At the PBEsol level, LiInSe₂ (lithium indium diselenide) in P3m1 shows a Hill-averaged shear modulus GH of 11.49 GPa, a Hill-averaged Young's modulus of 30.67 GPa, a stiffness matrix element C11 of 58.42 GPa, a stiffness matrix element C12 of 31.09 GPa, a stiffness matrix element C13 of 16.90 GPa and a stiffness matrix element C33 of 41.46 GPa.
At the PET-OMat-S (machine-learned potential) level, Hf₂Zr₂TiN₅ in Immm shows a Hill-averaged shear modulus GH of 134.2 GPa, a Hill-averaged Young's modulus of 339.8 GPa, a VRH Poisson's ratio of 0.266, a longitudinal acoustic velocity (polycrystalline average) of 6.666 km/s, an isotropic aggregate VS of 3.762 km/s and a ΘD (elastic) of 551.7 K.